Computed values

compound; space group; theory; mean imaginary part of the interband dielectric function from 800 to 2500 nm
AlCoY2; P4/mmm, tetragonal; r²SCAN; 24